First-principles data

GGA-PBE predicts that the zincblende AlAs (110) surface (6.1 Å thick layer) has an E_vac − E_CBM of 5.01 eV. In experiments on AlAs (zincblende, F-43m), the electron affinity is 3.51 eV (298 K).
HSE06@PBE predicts that a two-dimensional structure of Hf2ZrS6 (C2/m) (2 monolayers) has an E_vac − E_CBM of 4.87 eV.
HSEsol predicts that the HfSi2C3 (110) surface (Cmc21) (5.0 Å thick layer) has an E_vac − E_CBM of 2.34 eV.
r²SCAN predicts that the Mg3P2 (11-20) surface (P-3m1) (12.4 Å thick layer) has an E_vac − E_CBM of 3.03 eV.
GGA-PBEsol predicts that the ordered Sc0.6Ga0.4N (001) surface (C2/m) (19.7 Å thick layer) has an E_vac − E_CBM of 4.23 eV.
r²SCAN+D3(BJ) gives a two-dimensional structure of ordered Sb2Se1.5Te1.5 (Pm) (2 monolayers) (remark: doubtful) an E_vac − E_CBM of 4.85 eV.
rSCAN predicts that neutral V_Te (site 5 of 6) in a sheet of Bi3SbTe6 (simulation box of 20 atoms) (remark: doubtful) has an E_vac − E_CBM of 4.45 eV.
GGA-PBEsol gives the Al2CO (11-20) surface (P-6m2) (3.5 Å thick layer) an E_vac − E_CBM of 3.35 eV.
GGA-PBE predicts that the CdSnTe3 (11-20) surface (R3m) (6.5 Å thick layer) has an E_vac − E_CBM of 4.79 eV.
GGA-PBEsol gives the ordered Sc0.5In0.5N (010) surface (C2/m) (6.5 Å thick layer) an E_vac − E_CBM of 4.07 eV.
HSE06@PBE predicts that the (010) surface of KSb2 (C2/m) (6.3 Å film) has an E_vac − E_CBM of 2.36 eV.
GGA-PBE predicts that the BNbO4 (110) surface (I41/amd) (8.8 Å thick layer) has an E_vac − E_CBM of 5.27 eV.
GGA-PBEsol gives the δ-CsPbI3 (010) surface (7.1 Å thick layer) an E_vac − E_CBM of 3.38 eV.
PBEsol+U gives the (001) facet of karrooite (MgTi2O5) (Cmcm) (10.0 Å thick layer) an E_vac − E_CBM of 3.07 eV.
GGA-PBEsol predicts that the (010) surface of PdSeS (P21/c) (5.8 Å film) has an E_vac − E_CBM of 4.68 eV.
LAK gives a two-dimensional structure of GeBi2SeTe3 (R3m) (2 monolayers) (remark: doubtful) an E_vac − E_CBM of 4.09 eV.
HSE06@PBE predicts that the ordered Hf0.5Zr0.5O2 (010) surface (P21/m) (5.4 Å thick layer) has an E_vac − E_CBM of 1.97 eV.
GGA-PBE gives the ferroelectric orthorhombic HfO2 (100) surface (5.3 Å thick layer) an E_vac − E_CBM of 3.06 eV. Experiment gives HfO2 (phase not stated) an electron affinity of 2.5 eV.
vdW-DF-cx predicts that the (001) surface of rock-salt PbTe (Fm-3m) (16.1 Å film) has an E_vac − E_CBM of 3.86 eV. In the lab, PbTe (Fm-3m) shows an electron affinity of 4.7 eV.
PBE0@PBE gives the AlTaO4 (110) surface (C2/m) (10.9 Å thick layer) an E_vac − E_CBM of 2.24 eV.
LDA predicts that the 6H-ZnS (10-10) surface (4.3 Å thick layer) has an E_vac − E_CBM of 4.38 eV. Experiment gives ZnS (zincblende, F-43m) an electron affinity of 3.9 eV.
rev-vdW-DF2 predicts that a two-dimensional structure of CdPSe3 (R-3) (2 monolayers) has an E_vac − E_CBM of 4.69 eV.
GGA-PBEsol predicts that the (11-20) surface of SnGe3 (R3m) (6.4 Å film, hydrogen-capped) has an E_vac − E_CBM of 3.74 eV.
GGA-PBEsol predicts that the wurtzite AlN (11-20) surface (P63mc) (9.4 Å thick layer) has an E_vac − E_CBM of 2.95 eV. Experimentally, AlN (wurtzite, P63mc) has an electron affinity of 1.9 eV (298 K).